Calculated properties

crystal; case; method; remark; result
alpha-cristobalite SiO₂ (101) surface, single silanol coverage 4.9 /nm²; "reaction O-Hf(C5H5)(NMe2)2* + H → O-Hf(C5H5)(NMe2)* + HNMe2 (ligand's removal by a hydrogen atom; following O-H* + HfCp(NMe2)3 → O-Hf(C5H5)(NMe2)2* + HNMe2; the grafted Hf is bonded to one O of the surface), slab model with a 1.63 nm² lateral cell"; ωB97M-V//r2SCAN+rVV10; "not checked against measurements; the surface has already gained unpaired spins"; adsorption energy before reaction (negative if bound) -0.38 eV
2×1-reconstructed Si(100) surface with each dimer atom capped by a single hydrogen atom; reaction Si-H* + SiH4 → Si-SiH3* + H2 (ligand exchange on a hydrogen-ended surface), simulation box cross-sectional area: 1.18 nm2; RPBE//r2SCAN+rVV10; not checked against measurements; "adsorption energy before reaction (negative if bound) 0.18 eV; reaction energy (from the separated reactants to the separated products) 0.02 eV; reaction energy (from the separated reactants to the adsorbed products, before desorption) 0.08 eV; desorption energy of the gaseous product -0.06 eV"